| Compound | Case | Functional | Remark | 0 K dissociation energy [eV] |
|---|---|---|---|---|
| dissociation of gas-phase BiF5⁺ into BiF4⁺ and F | - | ωB97M-V//ωB97X-D3(BJ) | not checked against measurements | 0.29 |
| H⁻ formation from gas-phase TaHCl2⁻ by neutral loss of TaCl2 | - | ωB97M-V//ωB97X-D3(BJ) | not checked against measurements; a ground state's spin is unsure | 3.48 |
| AlH⁻ + SH dissociation channel of gas-phase AlH(SH)⁻ | - | ωB97M-V//ωB97X-D3(BJ) | not checked against measurements | 4.02 |
| the gas-phase dissociation WOCl4⁻ → WOCl3⁻ + Cl | - | ωB97M-V//ωB97X-D3(BJ) | not checked against measurements | 4.08 |
| gas-phase dissociation SiBr(OMe)2⁻ → SiBr(OMe) + OCH3⁻ | - | ωB97M-V//ωB97X-D3(BJ) | not checked against measurements | 3.53 |
| gas-phase dissociation CoCl2(NHMe2)⁺ → CoCl(NHMe2)⁺ + Cl | - | ωB97M-V//ωB97X-D3(BJ) | not checked against measurements | 1.75 |
| gas-phase dissociation PCl2(NEt2)⁺ → PCl(NEt2)⁺ + Cl | - | ωB97M-V//ωB97X-D3(BJ) | not checked against measurements; the ion is at best metastable | 1.49 |
| gas-phase dissociation AlH(tBu)⁺ → Al(tBu)⁺ + H | - | ωB97M-V//ωB97X-D3(BJ) | not checked against measurements | 2.52 |
| gas-phase dissociation GaF3(thf)⁻ (in loosely held pieces) → GaF2(thf) + F⁻ | thf: tetrahydrofuran | ωB97M-V//ωB97X-D3(BJ) | not checked against measurements | 3.03 |
| gas-phase dissociation ZrF4(thf)⁻ → ZrF3(thf) + F⁻ | thf: tetrahydrofuran | ωB97M-V//ωB97X-D3(BJ) | not checked against measurements; the ion is at best metastable; a dipole-bound anion wouldn't show in this basis | 3.30 |
| gas-phase dissociation Ru(C6H6)(cod)⁺ → Ru(cod) + C6H6⁺ | cod: 1,5-cyclooctadiene | ωB97M-V//ωB97X-D3(BJ) | not checked against measurements | 5.52 |
| the gas-phase dissociation AuMe⁺ → Au + CH3⁺ | - | ωB97M-V//ωB97X-D3(BJ) | not checked against measurements | 3.05 |
| gas-phase unimolecular decomposition of the ZrCl(OH)3 cation to Zr(OH)3 + Cl⁺ | - | ωB97M-V//ωB97X-D3(BJ) | not checked against measurements; a structure keeps a stray imaginary mode | 7.69 |
| the gas-phase dissociation SiH3(NiPr2)⁺ → SiH3 + NiPr2⁺ (rearranged) | - | ωB97M-V//ωB97X-D3(BJ) | not checked against measurements | 1.21 |
| gas-phase unimolecular decomposition of the RhOBr2 cation to RhOBr + Br⁺ | - | ωB97M-V//ωB97X-D3(BJ) | not checked against measurements | 3.69 |
| gas-phase unimolecular decomposition of the GaHI2 cation to GaHI + I⁺ | - | ωB97M-V//ωB97X-D3(BJ) | not checked against measurements | 4.00 |
| gas-phase dissociation MoCl4(NEt2)⁺ → MoCl3(NEt2)⁺ + Cl | - | ωB97M-V//ωB97X-D3(BJ) | not checked against measurements; far from the other functionals; the ion is at best metastable | 1.33 |
| gas-phase dissociation Ru(EtCp)(dmpd)⁺ → Ru(dmpd) + EtCp⁺ | dmpd: 2,4-dimethylpentadienyl | ωB97M-V//ωB97X-D3(BJ) | not checked against measurements; a ground state's spin is unsure | 6.78 |
| gas-phase dissociation BMe2(OCH2CF3)⁺ → BMe(OCH2CF3) + CH3⁺ | - | ωB97M-V//ωB97X-D3(BJ) | not checked against measurements | 4.32 |
| gas-phase dissociation TeH(OMe)⁺ → TeH⁺ + OCH3 | - | ωB97M-V//ωB97X-D3(BJ) | not checked against measurements | 2.65 |
| gas-phase dissociation MoCpCl⁻ → MoCp + Cl⁻ | - | ωB97M-V//ωB97X-D3(BJ) | not checked against measurements | 2.64 |
| gas-phase dissociation SiCpCl2⁺ → SiCl2⁺ + Cp | - | ωB97M-V//ωB97X-D3(BJ) | not checked against measurements | 4.37 |
| Cl⁻ formation from gas-phase TaClBr2⁻ by neutral loss of TaBr2 | - | ωB97M-V//ωB97X-D3(BJ) | not checked against measurements; a ground state's spin is unsure | 2.83 |
| Mo(CO)2(NH3)⁻ + CO dissociation channel of gas-phase Mo(CO)3(NH3)⁻ | - | ωB97M-V//ωB97X-D3(BJ) | not checked against measurements | 2.43 |